{"formula": "LaCa4Sr2", "sg": "P3m1, #156", "xc": "HISS", "calculated energy gap [eV]": 0.00}
{"formula": "RhCoCu2Al6", "sg": "P3m1", "case": "(11-20) surface, 8.1 Å film", "xc": "vdW-DF3-opt2", "remark": "doubtful", "average DOS within approximately ±0.2 eV of the Fermi level [states/eV per atom]": 0.464}
{"formula": "(001)-oriented Zn3NiPt surface", "sg": "C2/c, #15", "case": "8.6 Å thick film", "xc": "SG4", "remark": "doubtful: it includes the strain energy of another functional's geometry", "surface energy γ [J/m2]": 1.48}
{"formula": "Pd3MgCa2Sb4", "sg": "P-4m2, #115", "xc": "GGA-PBEsol", "average DOS within approximately ±0.4 eV of the Fermi level [states/eV per atom]": 0.357}
{"formula": "Mg2AgGaSe2S2", "sg": "Fmm2", "xc": "r²SCAN", "median optical transition energy [eV]": 6.522, "ΔE_mix vs. I-42m Mg2AgGaS4 and I-42m Mg2AgGaSe4 [meV atom⁻¹]": 5.729}
{"formula": "(010)-oriented Mo3Nb2Ta surface", "sg": "Cmmm, #65", "case": "9.2 Å thick film", "xc": "BLYP", "average DOS within approximately ±0.2 eV of the Fermi level [states/eV per atom]": 0.862}
{"formula": "InZn3Ba6Ge4", "sg": "C2, #5", "xc": "PET-MAD-S 1.6 (machine-learned potential)", "bulk modulus B [GPa]": 34}
{"formula": "V5Mo7", "sg": "C2/m", "xc": "PET-OMAD-S (machine-learned potential)", "remark": "without LO-TO splitting", "maximum zone-center phonon frequency (no LO-TO splitting) [cm-1]": 296}
{"formula": "WSTe", "sg": "P63mc, #186", "case": "nanosheet, number of layers: 2", "xc": "GGA-PBEsol", "remark": "doubtful", "electron affinity [eV]": 3.13}
{"formula": "TiHf2S3Se3", "sg": "R3, #146", "xc": "r2SCAN+D3(BJ)", "average electron effective mass [m_e]": 0.65}
{"formula": "Au3NbZr4", "sg": "P4/mmm, #123", "case": "gold-site indium (8-fold site), site fraction 1/12", "xc": "HSE", "energy of substitution [eV]": 0.30}
{"formula": "Sn2SiN4", "sg": "Imma, #74", "xc": "LDA", "remark": "doubtful: it includes the strain energy of another functional's geometry", "ΔE_mix vs. Fd-3m Si3N4 and Fd-3m Sn3N4 [meV atom⁻¹]": 102.1}
{"formula": "(100)-oriented AlGaAu2Ca surface", "sg": "P4/nmm, #129", "case": "8.6 Å thick film", "xc": "GGA-PBEsol", "surface energy γ [J/m2]": 1.03}
{"formula": "(010)-oriented HgK2Te2 surface", "sg": "C2/m, #12", "case": "3.5 Å thick film", "xc": "LDA", "valence band maximum below the vacuum level [eV]": 4.65}
{"formula": "Zr3Ti3GaSb2", "sg": "P-62m", "xc": "GGA-PBEsol", "optical reflectivity at a wavelength of 589 nm [%]": 45.54, "index of refraction at 589 nm": 2.932, "imaginary part of the refractive index at 589 nm": 2.465, "index of refraction at 193 nm": 2.085, "imaginary part of the refractive index at 193 nm": 2.385}
{"formula": "PdNiCo2", "sg": "Pmm2, #25", "xc": "TPSS", "net magnetic moment μ [μB/atom]": 1.13}
{"formula": "PtVSe3Te", "sg": "Pm, #6", "case": "nanosheet, number of layers: 1", "xc": "r2SCAN+D3(BJ)+SOC", "maximum spin magnetic moment on a single atom [Bohr magnetons]": 1.352, "maximum on-site orbital magnetic moment (absolute value) [Bohr magnetons]": 0.008}
{"formula": "InSb3S6", "sg": "Cmc21, #36", "case": "nanosheet, number of layers: 2", "xc": "rVV10", "valence band maximum below the vacuum level [eV]": 6.04}
{"formula": "(11-20)-oriented CoFe4Mn surface", "sg": "P3m1, #156", "case": "6.1 Å thick film", "xc": "GGA-PBEsol", "remark": "doubtful", "average DOS within approximately ±0.2 eV of the Fermi level [states/eV per atom]": 1.223, "spin polarization near EF [%]": 1.51, "maximum spin magnetic moment on a single atom [Bohr magnetons]": 2.828}
{"formula": "RbFrSb3", "sg": "Fmmm, #69", "case": "neutral rubidium vacancy, 30-atom simulation cell, with respect to the elemental phases", "xc": "r²SCAN", "formation enthalpy [eV]": 2.22}
{"formula": "GaNi4Sc", "sg": "F-43m, #216", "xc": "HSE", "average DOS within approximately ±0.4 eV of the Fermi level [states/eV per atom]": 0.502}
{"formula": "ScV2AlO6", "sg": "R3", "case": "neutral O vacancy (site 2 of 2), 40-atom cell", "xc": "HISS", "net μ_spin per cell [Bohr magnetons]": 16, "maximum spin magnetic moment on a single atom [Bohr magnetons]": 1.696}
{"formula": "In4TeS3", "sg": "Pm, #6", "case": "indium-site germanium (site 3 of 4), dopant: Ge, 12.5%", "xc": "r²SCAN", "unit cell dimension a [Å]": 4.665, "lattice constant b [Å]": 4.055, "unit-cell parameter c [Å]": 11.09, "average distance from the dopant site to its 4 nearest neighbors [Å]": 2.719, "volume change per atom [%]": -4.002}
{"formula": "VSiGe", "sg": "P3112, #151", "xc": "PBEsol+DMFT", "max. long-lived d moment (PM state) [Bohr magnetons]": 0.260, "maximum equal-time d-shell moment [Bohr magnetons]": 1.865, "quasiparticle mass enhancement": 1.256}
{"formula": "Cu2CdIn2Se5", "sg": "Cm", "case": "(010) surface, 4.1 Å film", "xc": "HSE12", "calculated energy gap [eV]": 2.13}
{"formula": "(110)-oriented Mo2Nb surface", "sg": "I4/mmm, #139", "case": "6.7 Å thick film", "xc": "HISS", "average DOS within approximately ±0.2 eV of the Fermi level [states/eV per atom]": 0.774}
{"formula": "(11-20)-oriented TiSe surface", "sg": "P-6m2, #187", "case": "10.1 Å thick film", "xc": "HISS", "calculated energy gap [eV]": 0.00}
{"formula": "(010)-oriented HgCd4S4Se surface", "sg": "Imm2, #44", "case": "4.2 Å thick film", "xc": "GGA-PBEsol", "calculated energy gap [eV]": 1.64}
{"formula": "(001)-oriented NbRhO4 surface", "sg": "P2/c, #13", "case": "12.8 Å thick film", "xc": "vdW-DF-cx", "remark": "doubtful: it includes the strain energy of another functional's geometry", "surface energy γ [J/m2]": 1.81}
{"formula": "Cu2O3", "sg": "Fdd2, #43", "xc": "HSE", "calculated energy gap [eV]": 1.67}
{"formula": "Nb2CSe2", "case": "carbon-site nitrogen in a sheet, site fraction 1/9", "xc": "r2SCAN+SOC", "average DOS within approximately ±0.4 eV of the Fermi level [states/eV per atom]": 0.237}
{"formula": "(010)-oriented KCNSe surface", "sg": "Pbcm, #57", "case": "13.4 Å thick film", "xc": "r²SCAN", "valence band maximum below the vacuum level [eV]": 5.83}